Computed values

## ferroelectric orthorhombic hafnium oxide, Sc_Hf, charge 0, spin 1/2, about C1 symmetry, nucleus: O with 3 Hf at 2.04 to 2.16 Å, 2.74 Å from the atom with the most spin
HSE results
remark: a lower, rearranged state exists; the electron may be partly the host's own
principal ¹⁷O hyperfine value (smallest in size): -0.47 MHz
principal ¹⁷O hyperfine value (middle in size): -0.58 MHz
principal ¹⁷O hyperfine value (largest in size): -14.8 MHz
core-polarization part of the isotropic ¹⁷O hyperfine coupling: 3.76 MHz

## monoclinic zirconia in P2_1/c, No. 14, Cl_O-Ta_Zr pair, charge 0, spin 1, on the O site with 3 Zr at a mean 2.09 Å, about C1 symmetry, nucleus: O with 2 Zr at 2.05 to 2.08 Å and 1 Ta at 2.14 Å, 2.14 Å from the atom with the most spin
HSE results
principal ¹⁷O hyperfine value (smallest in size): -0.11 MHz
principal ¹⁷O hyperfine value (middle in size): 2.61 MHz
principal ¹⁷O hyperfine value (largest in size): 5.40 MHz
core-polarization part of the isotropic ¹⁷O hyperfine coupling: 0.63 MHz

## sapphire (alumina), Ge_Al-O_i pair, charge 0, spin 1/2, about C1 symmetry, nucleus: O with 3 Al at 1.83 to 2.03 Å and 1 Ge at 1.88 Å, 3.89 Å from the atom with the most spin
HSE results
remark: this charge is never the stable one
principal ¹⁷O hyperfine value (smallest in size): -16.5 MHz
principal ¹⁷O hyperfine value (middle in size): -16.7 MHz
principal ¹⁷O hyperfine value (largest in size): -34.5 MHz
core-polarization part of the isotropic ¹⁷O hyperfine coupling: 4.29 MHz